Simulation summary

* Y2Hf2O5Se2 in I4/mmm: DFT-r2SCAN volume per atom 17.2 Å^3/atom
* cubic Zr4CuS8 in F-43m, no. 216: DFT-r2SCAN K_0 66 GPa
* tetragonal La2PbO2 in I4/mmm, no. 139: r²SCAN+rVV10 polarization-dependent reflectance difference (633 nm) 12 points
* Cu2MgSiSe3S in Cm: ensemble Monte Carlo (on r²SCAN's valleys corrected by HSE06) transient electron drift velocity averaged over the initial 50 nm at 100 kV/cm 2.31 10⁷ cm/s, electron v_d (100 kV/cm) 0.93 10⁷ cm/s
* cubic In5La3O12 in Ia-3d, no. 230: Boltzmann equation in r²SCAN average relative linewidth ⟨Γ/ω⟩ at 300 K from the r2SCAN phonon Boltzmann equation 2.49 %
* Cu2InBSe4 in I-42m: DFT-r2SCAN shear modulus 33 GPa, Young's modulus (Y) 87 GPa
* monoclinic CdAg2GeTe2Se2(11-1) surface in C2, no. 5: DFT-r2SCAN surface formation energy 0.25 J m-2
* hexagonal TiS in P-6m2, no. 187: r²SCAN+rVV10 current spin polarisation (positive for majority spin) 0.00 %, rms group velocity of electrons at the Fermi energy 2.62 10⁵ m/s, lowest intraband plasma frequency over all polarization directions 1.27 eV, resistivity scaling figure of merit ρ_0 × λ 86.5 10⁻¹⁶ Ω m², ρλ along the best axis 78.6 10⁻¹⁶ Ω m², ρ_0λ along the worst transport axis 91.0 10⁻¹⁶ Ω m²
* LuPtSn in P-62m, (10-11) surface: DFT-r2SCAN surface formation energy 1.28 J m-2
* rhombohedral Al4Co2Mn in R-3m, no. 166: Meep, on r²SCAN wire-grid polarisation extinction ratio for 365 nm light 28.3 dB, transmission of the wire grid at 365 nm 65 %
* monoclinic Bi2Te4O11 in C2/c, no. 15: HSE06, of the electrons alone, at long wavelengths optical index n 2.130, n_max − n_min 0.282; vs observed: Bi2Te4O11 (chekhovichite, P21): refractive index = 2.45 (at 589 nm, least principal value)
* Ca4HfN4 in P-1: HSE06, on the structure from r²SCAN high-frequency dielectric constant (HSE06) 5.04
* orthorhombic IrMg4Ca in Pmma, no. 51: DFT-r2SCAN theoretical density 3.95 g/cm3, decomposition energy ΔE_d (compound minus competing phases) 20 meV per atom, cohesive energy 2.94 eV atom⁻¹, N(E_F) 0.49 per eV per atom
* monoclinic CuHf2Si2 in C2/m, no. 12: DFT-r2SCAN shear modulus 100 GPa, Young's modulus (Y) 250 GPa
* monoclinic Al8BC5 in Cm, no. 8: DFT-r2SCAN α²F-weighted log-average phonon energy from r2SCAN 24.3 meV, λ_ep⟨(ħω)²⟩ with the r²SCAN functional 635 meV²
* Mn3As in Cmcm: r²SCAN, for the best-conducting or the mean polarisation (remark: above a zero of ε1 at 0.73 eV that is too damped to count) lowest plasmon excitation energy (polarization-averaged or polarized along the best-conducting direction) 16.61 eV